Relaxed structures from a DFT study of Cu at the coincidence interface of Mo(110) with Si-terminated 3C-SiC(111)

They can include metastable forms and reference structures, such as a clean host or a free molecule. Learned potentials proposed many of the starting structures, and made any amorphous part.

A periodic cell (C40CuMo69Si40), relaxed in r2SCAN with the first 32 atoms held:
150
Lattice="-2.7286 7.7175 0 -10.9142 0 0 0.1092 -0.5503 23.1472" pbc="T T T"
Si -10.949 0.038 20.033
Si -5.492 0.038 20.033
Si -10.917 6.227 20.016
Si -5.46 6.227 20.016
Si -8.182 1.572 20.094
Si -2.725 1.572 20.094
Si -10.912 3.148 20.081
Si -5.455 3.148 20.081
Si -8.202 4.701 20.083
Si -2.745 4.701 20.083
C -7.278 0.025 20.551
C -1.821 0.025 20.551
C -10.006 4.699 20.576
C -4.549 4.699 20.576
C -12.711 6.24 20.667
C -7.254 6.24 20.667
C -10.028 1.592 20.796
C -4.571 1.592 20.796
C -7.26 3.145 20.77
C -1.803 3.145 20.77
Mo -10.318 -0.107 22.623
Mo -4.861 -0.107 22.623
Mo -8.581 2.448 22.64
Mo -3.124 2.448 22.64
Mo -12.339 5.031 22.587
Mo -6.882 5.031 22.587
Mo -7.63 -0.115 22.688
Mo -2.173 -0.115 22.688
Mo -11.343 2.441 22.689
Mo -5.886 2.441 22.689
Mo -9.587 5.02 22.696
Mo -4.13 5.02 22.696
Mo -9.606 1.711 1.729
Mo -6.871 1.728 1.692
Mo -4.151 1.713 1.729
Mo -1.413 1.728 1.69
Mo -10.551 4.279 1.679
Mo -7.817 4.298 1.718
Mo -5.093 4.277 1.68
Mo -2.362 4.298 1.72
Mo -11.459 6.849 1.722
Mo -5.999 6.849 1.725
Mo -8.7 6.866 1.731
Mo -3.243 6.868 1.732
Mo -10.545 0.434 3.941
Mo -5.081 0.431 3.941
Mo -11.45 3.003 3.936
Mo -8.712 3.003 3.925
Mo -5.99 3.004 3.939
Mo -3.258 3.004 3.932
Mo -12.344 5.57 3.94
Mo -6.885 5.569 3.937
Mo -7.807 0.419 3.956
Mo -2.36 0.434 3.971
Mo -9.615 5.581 3.96
Mo -4.165 5.588 3.954
Mo -9.648 1.724 6.149
Mo -6.908 1.719 6.154
Mo -4.221 1.747 6.191
Mo -1.452 1.729 6.162
Mo -10.514 4.278 6.153
Mo -7.789 4.268 6.176
Mo -5.047 4.303 6.157
Mo -2.352 4.288 6.173
Mo -8.705 6.848 6.162
Mo -11.451 6.872 6.157
Mo -5.997 6.869 6.167
Mo -3.25 6.864 6.164
Mo -10.592 0.416 8.423
Mo -5.142 0.371 8.436
Mo -7.86 0.532 8.375
Mo -2.456 0.474 8.381
Cu -5.938 2.898 8.399
Mo -11.401 2.994 8.403
Mo -8.727 3.017 8.442
Mo -3.297 3 8.449
Mo -6.815 5.401 8.408
Mo -12.27 5.509 8.391
Mo -9.564 5.629 8.404
Mo -4.104 5.637 8.423
Mo -7.115 -0.136 10.631
Mo -1.661 -0.07 10.643
Mo -9.951 1.626 10.624
Mo -4.474 1.644 10.561
Mo -7.338 3.178 10.588
Mo -1.872 3.176 10.61
Mo -10.163 4.595 10.605
Mo -4.735 4.586 10.595
Mo -12.922 6.276 10.641
Mo -7.387 6.312 10.594
Si -5.485 0.054 12.54
Si -8.211 1.575 12.496
Si -2.768 1.579 12.507
Si -10.976 3.118 12.521
Si -5.52 3.119 12.509
Si -8.247 4.684 12.487
Si -2.804 4.673 12.506
Si -10.974 6.213 12.515
Si -5.508 6.216 12.508
Si -10.946 0.05 12.56
C -7.311 0.039 13.142
C -1.855 0.044 13.148
C -10.031 1.589 13.135
C -4.583 1.59 13.136
C -7.319 3.128 13.122
C -1.865 3.127 13.134
C -10.051 4.664 13.127
C -4.601 4.664 13.135
C -7.314 6.218 13.142
C -12.775 6.209 13.155
Si -7.308 0.041 15.032
Si -1.852 0.042 15.037
Si -10.033 1.589 15.032
Si -4.58 1.591 15.034
Si -7.315 3.129 15.023
Si -1.855 3.129 15.03
Si -10.037 4.672 15.027
Si -4.583 4.672 15.029
Si -12.762 6.211 15.04
Si -7.304 6.214 15.032
C -9.117 0.048 15.632
C -3.662 0.049 15.632
C -6.397 1.588 15.637
C -0.936 1.587 15.639
C -9.122 3.133 15.64
C -3.666 3.133 15.642
C -11.846 4.664 15.633
C -6.393 4.665 15.629
C -9.115 6.214 15.634
C -3.66 6.213 15.637
Si -9.109 0.047 17.535
Si -3.653 0.048 17.535
Si -6.392 1.592 17.549
Si -11.84 4.67 17.538
Si -6.385 4.671 17.536
Si -9.113 6.213 17.543
Si -3.657 6.212 17.544
Si -0.933 1.591 17.551
Si -9.117 3.137 17.554
Si -3.66 3.137 17.555
C -10.912 0.049 18.14
C -5.456 0.05 18.139
C -10.932 6.216 18.11
C -5.476 6.216 18.11
C -8.21 1.602 18.17
C -2.753 1.602 18.17
C -10.932 3.121 18.168
C -5.476 3.122 18.166
C -8.183 4.672 18.159
C -2.725 4.671 18.16

A periodic cell (C40CuMo69Si40), relaxed in r2SCAN with the first 32 atoms held:
150
Lattice="-2.7286 7.7175 0 -10.9142 0 0 0.1092 -0.5503 23.1472" pbc="T T T"
Si -10.949 0.038 20.033
Si -5.492 0.038 20.033
Si -10.917 6.227 20.016
Si -5.46 6.227 20.016
Si -8.182 1.572 20.094
Si -2.725 1.572 20.094
Si -10.912 3.148 20.081
Si -5.455 3.148 20.081
Si -8.202 4.701 20.083
Si -2.745 4.701 20.083
C -7.278 0.025 20.551
C -1.821 0.025 20.551
C -10.006 4.699 20.576
C -4.549 4.699 20.576
C -12.711 6.24 20.667
C -7.254 6.24 20.667
C -10.028 1.592 20.796
C -4.571 1.592 20.796
C -7.26 3.145 20.77
C -1.803 3.145 20.77
Mo -10.318 -0.107 22.623
Mo -4.861 -0.107 22.623
Mo -8.581 2.448 22.64
Mo -3.124 2.448 22.64
Mo -12.339 5.031 22.587
Mo -6.882 5.031 22.587
Mo -7.63 -0.115 22.688
Mo -2.173 -0.115 22.688
Mo -11.343 2.441 22.689
Mo -5.886 2.441 22.689
Mo -9.587 5.02 22.696
Mo -4.13 5.02 22.696
Mo -9.598 1.704 1.727
Mo -6.861 1.72 1.689
Mo -4.142 1.703 1.728
Mo -1.405 1.718 1.688
Mo -10.541 4.269 1.679
Mo -7.805 4.287 1.72
Mo -5.085 4.269 1.678
Mo -2.348 4.288 1.715
Mo -11.447 6.839 1.722
Mo -5.991 6.84 1.721
Mo -8.69 6.855 1.733
Mo -3.23 6.855 1.73
Mo -10.513 0.412 3.933
Mo -5.066 0.417 3.939
Mo -2.329 0.405 3.949
Mo -11.426 2.993 3.93
Mo -8.69 2.987 3.928
Mo -3.236 2.985 3.925
Mo -6.87 5.545 3.931
Mo -12.327 5.555 3.948
Mo -4.138 5.557 3.949
Mo -7.785 0.409 3.961
Mo -5.957 2.977 3.955
Mo -9.6 5.568 3.954
Mo -1.39 1.719 6.119
Mo -5.974 6.81 6.11
Mo -9.618 1.709 6.152
Mo -6.861 1.7 6.167
Mo -4.11 1.668 6.2
Mo -5.019 4.243 6.165
Mo -2.321 4.249 6.191
Mo -10.484 4.268 6.162
Mo -7.776 4.255 6.176
Mo -11.416 6.84 6.159
Mo -8.673 6.839 6.172
Mo -3.236 6.841 6.167
Cu -2.357 0.395 8.117
Mo -10.553 0.374 8.419
Mo -7.869 0.458 8.354
Mo -11.417 2.9 8.436
Mo -8.695 2.996 8.425
Mo -5.906 2.982 8.429
Mo -12.269 5.441 8.416
Mo -6.731 5.539 8.415
Mo -9.528 5.602 8.416
Mo -4.057 5.627 8.419
Mo -5.069 0.372 8.472
Mo -3.238 2.905 8.473
Mo -1.727 -0.046 10.504
Mo -7.155 -0.055 10.616
Mo -9.967 1.647 10.605
Mo -4.57 1.688 10.636
Mo -7.363 3.231 10.63
Mo -10.208 4.641 10.61
Mo -4.743 4.654 10.6
Mo -12.993 6.304 10.646
Mo -1.912 3.288 10.654
Mo -7.54 6.252 10.661
Si -0.095 0.093 12.524
Si -8.257 1.609 12.516
Si -2.807 1.616 12.491
Si -11.014 3.157 12.526
Si -5.562 3.161 12.528
Si -8.302 4.703 12.535
Si -2.845 4.716 12.531
Si -11.016 6.252 12.508
Si -5.555 6.267 12.476
Si -5.542 0.085 12.559
C -1.904 0.083 13.122
C -10.083 1.621 13.128
C -4.623 1.625 13.14
C -7.363 3.158 13.147
C -1.906 3.162 13.138
C -10.103 4.7 13.145
C -4.648 4.712 13.132
C -7.355 6.248 13.149
C -12.825 6.26 13.147
C -7.358 0.072 13.159
Si -7.338 0.064 15.045
Si -1.88 0.066 15.026
Si -10.064 1.611 15.031
Si -4.606 1.614 15.033
Si -7.341 3.15 15.039
Si -1.886 3.153 15.029
Si -10.069 4.696 15.037
Si -4.614 4.7 15.029
Si -12.791 6.241 15.035
Si -7.33 6.236 15.035
C -9.146 0.072 15.636
C -3.685 0.071 15.629
C -6.419 1.607 15.646
C -0.965 1.608 15.635
C -9.151 3.152 15.644
C -3.693 3.157 15.641
C -11.877 4.689 15.633
C -6.418 4.687 15.636
C -9.14 6.235 15.64
C -3.686 6.239 15.633
Si -9.125 0.061 17.538
Si -3.666 0.06 17.534
Si -0.95 1.603 17.549
Si -11.858 4.685 17.538
Si -6.399 4.684 17.539
Si -9.127 6.225 17.546
Si -3.672 6.227 17.543
Si -6.405 1.603 17.554
Si -9.134 3.148 17.557
Si -3.676 3.151 17.555
C -10.926 0.061 18.14
C -5.466 0.06 18.14
C -10.945 6.227 18.111
C -5.488 6.228 18.111
C -8.223 1.613 18.173
C -2.766 1.614 18.17
C -10.948 3.132 18.166
C -5.489 3.133 18.169
C -8.196 4.682 18.16
C -2.739 4.684 18.159

A periodic cell (C40CuMo69Si40), relaxed in r2SCAN with the first 32 atoms held:
150
Lattice="-2.7286 7.7175 0 -10.9142 0 0 0.1092 -0.5503 23.1472" pbc="T T T"
Si -10.949 0.038 20.033
Si -5.492 0.038 20.033
Si -10.917 6.227 20.016
Si -5.46 6.227 20.016
Si -8.182 1.572 20.094
Si -2.725 1.572 20.094
Si -10.912 3.148 20.081
Si -5.455 3.148 20.081
Si -8.202 4.701 20.083
Si -2.745 4.701 20.083
C -7.278 0.025 20.551
C -1.821 0.025 20.551
C -10.006 4.699 20.576
C -4.549 4.699 20.576
C -12.711 6.24 20.667
C -7.254 6.24 20.667
C -10.028 1.592 20.796
C -4.571 1.592 20.796
C -7.26 3.145 20.77
C -1.803 3.145 20.77
Mo -10.318 -0.107 22.623
Mo -4.861 -0.107 22.623
Mo -8.581 2.448 22.64
Mo -3.124 2.448 22.64
Mo -12.339 5.031 22.587
Mo -6.882 5.031 22.587
Mo -7.63 -0.115 22.688
Mo -2.173 -0.115 22.688
Mo -11.343 2.441 22.689
Mo -5.886 2.441 22.689
Mo -9.587 5.02 22.696
Mo -4.13 5.02 22.696
Mo -9.597 1.72 1.723
Mo -6.861 1.735 1.685
Mo -4.141 1.722 1.721
Mo -1.406 1.737 1.685
Mo -10.54 4.286 1.675
Mo -7.806 4.306 1.713
Mo -5.085 4.286 1.675
Mo -2.348 4.308 1.712
Mo -11.446 6.858 1.718
Mo -8.688 6.875 1.726
Mo -5.991 6.857 1.719
Mo -3.232 6.874 1.727
Mo -10.517 0.448 3.927
Mo -2.328 0.443 3.946
Mo -5.063 0.45 3.934
Mo -11.425 3.02 3.929
Mo -8.691 3.022 3.918
Mo -5.969 3.021 3.933
Mo -3.238 3.021 3.922
Mo -12.32 5.589 3.93
Mo -9.601 5.6 3.943
Mo -6.868 5.589 3.938
Mo -4.141 5.603 3.943
Mo -7.78 0.441 3.956
Mo -1.405 1.755 6.135
Mo -10.478 4.316 6.145
Mo -2.312 4.313 6.148
Mo -11.415 6.898 6.148
Mo -5.952 6.893 6.143
Mo -9.611 1.754 6.154
Mo -6.872 1.76 6.155
Mo -4.157 1.75 6.154
Mo -7.768 4.31 6.168
Mo -5.032 4.31 6.151
Mo -8.676 6.895 6.171
Mo -3.222 6.885 6.157
Mo -2.368 0.537 8.343
Mo -10.551 0.443 8.425
Mo -5.097 0.425 8.388
Mo -7.824 0.541 8.383
Mo -11.368 3.037 8.411
Mo -8.703 3.043 8.409
Mo -5.899 3.035 8.421
Mo -3.206 3.085 8.377
Mo -6.792 5.547 8.389
Mo -12.232 5.561 8.391
Mo -9.539 5.644 8.417
Mo -4.059 5.664 8.416
Cu -4.173 1.663 10.428
Mo -1.722 -0.122 10.62
Mo -9.939 1.609 10.625
Mo -7.337 3.12 10.63
Mo -1.859 3.126 10.624
Mo -10.191 4.567 10.608
Mo -4.742 4.555 10.605
Mo -12.986 6.267 10.641
Mo -7.525 6.301 10.647
Mo -7.142 -0.174 10.665
Si -8.235 1.555 12.523
Si -2.851 1.561 12.501
Si -11.008 3.093 12.525
Si -5.529 3.061 12.511
Si -2.834 4.649 12.506
Si -8.279 4.66 12.519
Si -11.005 6.191 12.53
Si -5.542 6.192 12.508
Si -0.075 0.042 12.555
Si -5.509 0.067 12.578
C -1.9 0.031 13.143
C -10.063 1.569 13.139
C -7.343 3.11 13.142
C -1.905 3.099 13.131
C -10.089 4.64 13.136
C -4.633 4.636 13.126
C -12.811 6.194 13.145
C -7.342 0.015 13.162
C -4.622 1.572 13.218
C -7.344 6.2 13.152
Si -7.329 0.027 15.048
Si -1.878 0.03 15.036
Si -10.056 1.576 15.037
Si -7.331 3.115 15.035
Si -1.881 3.113 15.03
Si -10.06 4.656 15.034
Si -4.604 4.654 15.025
Si -12.786 6.199 15.037
Si -7.322 6.202 15.042
Si -4.603 1.577 15.081
C -9.14 0.034 15.637
C -0.958 1.574 15.641
C -9.142 3.119 15.646
C -11.869 4.652 15.632
C -6.409 4.653 15.636
C -9.134 6.198 15.641
C -3.681 6.201 15.633
C -3.679 0.032 15.653
C -6.424 1.573 15.664
C -3.683 3.126 15.66
Si -9.123 0.039 17.538
Si -3.662 0.036 17.544
Si -11.853 4.663 17.538
Si -6.394 4.662 17.54
Si -9.124 6.204 17.547
Si -3.669 6.205 17.543
Si -6.408 1.583 17.562
Si -0.947 1.584 17.551
Si -9.13 3.129 17.558
Si -3.67 3.134 17.563
C -10.924 0.043 18.141
C -5.466 0.042 18.145
C -10.942 6.209 18.113
C -5.483 6.207 18.117
C -8.225 1.595 18.178
C -2.763 1.596 18.175
C -10.944 3.115 18.169
C -5.487 3.115 18.173
C -8.192 4.664 18.162
C -2.734 4.668 18.164

A slab (C40CuMo70Si40, net moment 4.9 μB), relaxed in r2SCAN with the first 32 atoms held:
151
Lattice="-2.7286 7.7175 0 -10.9142 0 0 0 0 34.14" pbc="T T F"
Si -5.492 0.038 13.994
Si -0.035 0.038 13.994
Si -10.912 3.148 14.042
Si -5.455 3.148 14.042
Si -8.202 4.701 14.045
Si -2.745 4.701 14.045
Si -10.917 6.227 13.978
Si -5.46 6.227 13.978
Si -8.182 1.572 14.055
Si -2.725 1.572 14.055
C -7.278 0.025 14.513
C -1.821 0.025 14.513
C -10.006 4.699 14.537
C -4.549 4.699 14.537
C -12.711 6.24 14.628
C -7.254 6.24 14.628
C -7.26 3.145 14.731
C -1.803 3.145 14.731
C -10.028 1.592 14.758
C -4.571 1.592 14.758
Mo -12.339 5.031 16.548
Mo -6.882 5.031 16.548
Mo -11.343 2.441 16.65
Mo -8.581 2.448 16.601
Mo -5.886 2.441 16.65
Mo -3.124 2.448 16.601
Mo -13.046 7.61 16.584
Mo -10.358 7.602 16.65
Mo -7.589 7.61 16.584
Mo -4.901 7.602 16.65
Mo -9.587 5.02 16.657
Mo -4.13 5.02 16.657
Cu -3.692 0.051 4.781
Si -0.072 0.047 6.52
Si -5.433 0.051 6.474
Si -2.819 1.532 6.472
Si -8.237 1.59 6.494
Si -10.972 3.127 6.484
Si -5.51 3.134 6.518
Si -8.231 4.687 6.524
Si -2.79 4.679 6.478
Si -10.962 6.22 6.489
Si -5.543 6.282 6.475
C -7.283 0.046 7.041
C -1.885 3.11 7.045
C -10.049 1.589 7.091
C -7.325 3.132 7.098
C -10.052 4.674 7.087
C -4.608 4.708 7.054
C -12.774 6.219 7.082
C -1.852 0.049 7.159
C -4.602 1.613 7.157
C -7.325 6.21 7.158
Si -7.297 0.046 8.972
Si -1.851 0.048 9.026
Si -10.043 1.594 8.994
Si -4.59 1.6 9.027
Si -7.317 3.132 9.001
Si -1.867 3.125 8.974
Si -10.043 4.677 8.992
Si -4.588 4.689 8.981
Si -12.766 6.219 8.986
Si -7.311 6.218 9.027
C -9.114 0.052 9.587
C -3.666 0.056 9.628
C -6.406 1.588 9.624
C -0.942 1.596 9.622
C -9.129 3.137 9.618
C -3.671 3.148 9.615
C -11.857 4.665 9.59
C -6.391 4.668 9.614
C -9.124 6.22 9.614
C -3.657 6.218 9.616
Si -9.109 0.049 11.488
Si -3.655 0.051 11.508
Si -6.398 1.591 11.518
Si -0.936 1.598 11.516
Si -9.121 3.14 11.519
Si -3.662 3.145 11.518
Si -11.846 4.672 11.493
Si -6.383 4.672 11.504
Si -9.12 6.217 11.508
Si -3.655 6.214 11.509
C -10.912 0.054 12.107
C -5.459 0.051 12.115
C -8.215 1.604 12.143
C -2.755 1.608 12.145
C -10.936 3.126 12.139
C -5.478 3.121 12.14
C -8.185 4.675 12.131
C -2.726 4.675 12.134
C -10.937 6.217 12.079
C -5.475 6.218 12.086
Mo -9.496 1.16 18.833
Mo -6.761 1.179 18.796
Mo -4.041 1.16 18.834
Mo -1.302 1.177 18.792
Mo -10.441 3.725 18.786
Mo -7.706 3.746 18.821
Mo -4.986 3.727 18.783
Mo -2.249 3.745 18.822
Mo -11.346 6.299 18.824
Mo -8.592 6.313 18.837
Mo -5.893 6.299 18.827
Mo -3.131 6.313 18.839
Mo -11.334 2.451 21.038
Mo -8.604 2.45 21.036
Mo -5.872 2.451 21.038
Mo -3.147 2.45 21.014
Mo -12.229 5.015 21.046
Mo -6.782 5.022 21.03
Mo -13.149 7.593 21.026
Mo -7.702 7.6 21.042
Mo -9.512 5.035 21.053
Mo -4.053 5.028 21.052
Mo -10.423 7.585 21.06
Mo -4.968 7.592 21.059
Mo -6.786 1.148 23.275
Mo -9.514 1.165 23.275
Mo -4.065 1.155 23.276
Mo -1.327 1.166 23.25
Mo -7.693 3.735 23.274
Mo -4.963 3.732 23.255
Mo -2.228 3.745 23.274
Mo -10.419 3.751 23.279
Mo -11.332 6.318 23.286
Mo -8.604 6.298 23.288
Mo -5.882 6.312 23.255
Mo -3.139 6.305 23.256
Mo -8.602 2.449 25.471
Mo -5.891 2.444 25.495
Mo -3.145 2.449 25.511
Mo -11.316 2.457 25.495
Mo -12.245 5.034 25.541
Mo -9.524 5.027 25.523
Mo -6.797 5.028 25.505
Mo -4.064 5.026 25.479
Mo -13.139 7.589 25.504
Mo -10.412 7.59 25.524
Mo -7.69 7.583 25.541
Mo -4.957 7.59 25.48
Mo -1.292 1.12 27.631
Mo -9.6 1.226 27.611
Mo -4 1.184 27.569
Mo -6.817 1.295 27.572
Mo -10.392 3.603 27.568
Mo -7.602 3.671 27.614
Mo -2.291 3.716 27.569
Mo -5.001 3.778 27.631
Mo -5.764 6.287 27.634
Mo -3.256 6.33 27.633

A slab (C40CuMo70Si40, net moment 4.9 μB), relaxed in r2SCAN with the first 32 atoms held:
151
Lattice="-2.7286 7.7175 0 -10.9142 0 0 0 0 34.14" pbc="T T F"
Si -5.492 0.038 13.994
Si -0.035 0.038 13.994
Si -10.912 3.148 14.042
Si -5.455 3.148 14.042
Si -8.202 4.701 14.045
Si -2.745 4.701 14.045
Si -10.917 6.227 13.978
Si -5.46 6.227 13.978
Si -8.182 1.572 14.055
Si -2.725 1.572 14.055
C -7.278 0.025 14.513
C -1.821 0.025 14.513
C -10.006 4.699 14.537
C -4.549 4.699 14.537
C -12.711 6.24 14.628
C -7.254 6.24 14.628
C -7.26 3.145 14.731
C -1.803 3.145 14.731
C -10.028 1.592 14.758
C -4.571 1.592 14.758
Mo -12.339 5.031 16.548
Mo -6.882 5.031 16.548
Mo -11.343 2.441 16.65
Mo -8.581 2.448 16.601
Mo -5.886 2.441 16.65
Mo -3.124 2.448 16.601
Mo -13.046 7.61 16.584
Mo -10.358 7.602 16.65
Mo -7.589 7.61 16.584
Mo -4.901 7.602 16.65
Mo -9.587 5.02 16.657
Mo -4.13 5.02 16.657
Cu -7.338 0.049 4.807
Si -5.602 0.045 6.499
Si -0.044 0.052 6.486
Si -8.198 1.519 6.491
Si -2.792 1.585 6.501
Si -10.96 3.142 6.491
Si -5.515 3.134 6.48
Si -8.244 4.666 6.481
Si -2.769 4.685 6.489
Si -5.517 6.227 6.498
Si -10.923 6.293 6.491
C -1.859 0.048 7.083
C -10.032 1.593 7.073
C -4.611 1.577 7.066
C -7.326 3.115 7.07
C -1.864 3.13 7.082
C -10.052 4.697 7.072
C -4.589 4.681 7.077
C -12.756 6.23 7.072
C -7.337 6.229 7.059
C -7.321 0.047 7.299
Si -1.853 0.047 8.986
Si -10.036 1.592 8.99
Si -4.595 1.589 8.987
Si -7.317 3.125 8.986
Si -1.858 3.133 8.987
Si -10.039 4.686 8.988
Si -4.583 4.679 8.982
Si -12.758 6.226 8.987
Si -7.317 6.224 8.981
Si -7.311 0.047 9.104
C -9.136 0.055 9.638
C -3.666 0.053 9.592
C -0.941 1.591 9.607
C -9.127 3.138 9.608
C -3.672 3.135 9.604
C -11.851 4.673 9.598
C -6.397 4.672 9.586
C -9.109 6.208 9.643
C -3.658 6.22 9.598
C -6.394 1.604 9.651
Si -9.123 0.05 11.514
Si -3.655 0.05 11.49
Si -6.388 1.603 11.53
Si -0.937 1.593 11.509
Si -9.12 3.139 11.514
Si -3.663 3.139 11.511
Si -11.843 4.675 11.496
Si -6.386 4.675 11.491
Si -9.108 6.207 11.522
Si -3.657 6.216 11.499
C -10.921 0.052 12.117
C -5.454 0.053 12.115
C -8.214 1.606 12.147
C -2.756 1.605 12.137
C -10.936 3.124 12.135
C -5.475 3.131 12.143
C -8.18 4.668 12.137
C -2.728 4.674 12.126
C -10.934 6.218 12.086
C -5.477 6.219 12.076
Mo -9.496 1.161 18.832
Mo -6.761 1.179 18.796
Mo -4.041 1.16 18.834
Mo -1.302 1.177 18.792
Mo -10.441 3.725 18.786
Mo -7.706 3.746 18.821
Mo -4.986 3.727 18.783
Mo -2.248 3.746 18.822
Mo -11.346 6.299 18.824
Mo -8.592 6.313 18.837
Mo -5.892 6.3 18.827
Mo -3.131 6.313 18.839
Mo -11.333 2.452 21.037
Mo -8.604 2.451 21.036
Mo -5.872 2.451 21.038
Mo -3.147 2.451 21.014
Mo -12.229 5.016 21.046
Mo -6.782 5.023 21.03
Mo -13.149 7.594 21.026
Mo -7.702 7.601 21.042
Mo -9.512 5.036 21.053
Mo -4.053 5.029 21.051
Mo -10.423 7.585 21.06
Mo -4.967 7.593 21.059
Mo -1.327 1.167 23.25
Mo -6.785 1.149 23.275
Mo -9.514 1.166 23.275
Mo -4.064 1.156 23.276
Mo -7.693 3.737 23.274
Mo -4.963 3.733 23.255
Mo -2.228 3.746 23.274
Mo -10.419 3.752 23.279
Mo -11.331 6.319 23.285
Mo -8.603 6.299 23.287
Mo -5.882 6.313 23.254
Mo -3.138 6.306 23.256
Mo -5.891 2.445 25.494
Mo -11.315 2.458 25.494
Mo -8.602 2.45 25.471
Mo -3.145 2.451 25.511
Mo -12.245 5.035 25.541
Mo -9.523 5.029 25.523
Mo -6.796 5.029 25.505
Mo -4.064 5.027 25.478
Mo -13.139 7.59 25.504
Mo -10.412 7.591 25.524
Mo -7.69 7.584 25.541
Mo -4.956 7.592 25.479
Mo -1.292 1.121 27.63
Mo -9.6 1.228 27.611
Mo -4 1.185 27.568
Mo -6.817 1.297 27.571
Mo -10.392 3.604 27.568
Mo -7.603 3.673 27.613
Mo -2.292 3.717 27.568
Mo -5.001 3.78 27.63
Mo -5.764 6.289 27.634
Mo -3.256 6.332 27.633

A slab (C40CuMo69Si40, net moment 2 μB), relaxed in r2SCAN with the first 32 atoms held:
150
Lattice="-2.7286 7.7175 0 -10.9142 0 0 0 0 34.14" pbc="T T F"
Si -5.492 0.038 13.994
Si -0.035 0.038 13.994
Si -10.912 3.148 14.042
Si -5.455 3.148 14.042
Si -8.202 4.701 14.045
Si -2.745 4.701 14.045
Si -10.917 6.227 13.978
Si -5.46 6.227 13.978
Si -8.182 1.572 14.055
Si -2.725 1.572 14.055
C -7.278 0.025 14.513
C -1.821 0.025 14.513
C -10.006 4.699 14.537
C -4.549 4.699 14.537
C -12.711 6.24 14.628
C -7.254 6.24 14.628
C -7.26 3.145 14.731
C -1.803 3.145 14.731
C -10.028 1.592 14.758
C -4.571 1.592 14.758
Mo -12.339 5.031 16.548
Mo -6.882 5.031 16.548
Mo -11.343 2.441 16.65
Mo -8.581 2.448 16.601
Mo -5.886 2.441 16.65
Mo -3.124 2.448 16.601
Mo -13.046 7.61 16.584
Mo -10.358 7.602 16.65
Mo -7.589 7.61 16.584
Mo -4.901 7.602 16.65
Mo -9.587 5.02 16.657
Mo -4.13 5.02 16.657
Si -5.511 0.048 6.502
Si -0.054 0.048 6.502
Si -8.242 1.587 6.505
Si -2.785 1.587 6.505
Si -10.97 3.136 6.501
Si -5.512 3.136 6.501
Si -8.239 4.677 6.5
Si -2.782 4.677 6.5
Si -10.966 6.224 6.502
Si -5.509 6.224 6.502
C -7.318 0.047 7.098
C -1.861 0.047 7.098
C -10.051 1.594 7.099
C -4.594 1.594 7.099
C -7.324 3.131 7.096
C -1.867 3.131 7.096
C -10.049 4.68 7.095
C -4.592 4.68 7.095
C -12.776 6.221 7.094
C -7.319 6.221 7.094
Si -7.311 0.047 8.998
Si -1.854 0.047 8.998
Si -10.044 1.594 9.001
Si -4.587 1.594 9.001
Si -7.317 3.132 8.998
Si -1.86 3.132 8.998
Si -10.041 4.679 8.997
Si -4.584 4.679 8.997
Si -12.766 6.221 8.996
Si -7.309 6.221 8.996
C -9.122 0.054 9.605
C -3.665 0.054 9.605
C -6.401 1.59 9.619
C -0.944 1.59 9.619
C -9.128 3.137 9.62
C -3.671 3.137 9.62
C -11.853 4.671 9.606
C -6.395 4.671 9.606
C -9.118 6.221 9.611
C -3.66 6.221 9.611
Si -9.112 0.05 11.498
Si -3.655 0.05 11.497
Si -6.395 1.593 11.516
Si -0.938 1.593 11.516
Si -9.121 3.14 11.52
Si -3.664 3.14 11.52
Si -11.844 4.674 11.5
Si -6.387 4.675 11.5
Si -9.115 6.217 11.507
Si -3.658 6.217 11.507
C -10.914 0.052 12.111
C -5.456 0.053 12.111
C -8.213 1.604 12.143
C -2.756 1.604 12.143
C -10.937 3.124 12.139
C -5.48 3.124 12.139
C -8.185 4.675 12.132
C -2.728 4.674 12.132
C -10.934 6.219 12.082
C -5.477 6.219 12.082
Mo -9.498 1.161 18.836
Mo -6.761 1.179 18.797
Mo -4.042 1.159 18.835
Mo -1.303 1.179 18.793
Mo -10.44 3.726 18.785
Mo -7.706 3.746 18.82
Mo -4.987 3.728 18.784
Mo -2.25 3.746 18.82
Mo -11.348 6.298 18.826
Mo -8.593 6.313 18.834
Mo -5.893 6.3 18.829
Mo -3.134 6.315 18.837
Mo -8.606 2.45 21.034
Mo -11.339 2.454 21.041
Mo -5.876 2.451 21.038
Mo -3.149 2.45 21.021
Mo -12.23 5.021 21.037
Mo -9.514 5.033 21.049
Mo -6.788 5.025 21.03
Mo -13.152 7.594 21.027
Mo -7.703 7.603 21.05
Mo -4.05 5.025 21.054
Mo -10.421 7.585 21.061
Mo -4.969 7.591 21.059
Mo -1.329 1.161 23.249
Mo -4.971 3.736 23.244
Mo -4.071 1.15 23.277
Mo -9.515 1.164 23.269
Mo -6.793 1.154 23.277
Mo -7.691 3.735 23.283
Mo -2.229 3.745 23.278
Mo -10.419 3.751 23.275
Mo -11.334 6.316 23.285
Mo -8.608 6.299 23.287
Mo -5.878 6.311 23.254
Mo -3.15 6.309 23.265
Mo -5.858 2.424 25.511
Mo -11.317 2.451 25.49
Mo -8.608 2.455 25.475
Mo -3.126 2.492 25.453
Mo -12.233 5.036 25.54
Mo -9.536 5.029 25.53
Mo -6.798 5.021 25.5
Mo -4.069 5.029 25.471
Mo -7.716 7.546 25.486
Mo -13.141 7.589 25.5
Mo -10.418 7.597 25.534
Mo -4.996 7.61 25.509
Cu -4.01 1.193 27.505
Mo -2.332 3.662 27.543
Mo -1.266 1.11 27.626
Mo -9.61 1.243 27.613
Mo -6.818 1.313 27.561
Mo -10.408 3.598 27.58
Mo -7.629 3.651 27.594
Mo -5.003 3.796 27.633
Mo -3.276 6.326 27.648
Mo -5.684 6.242 27.668
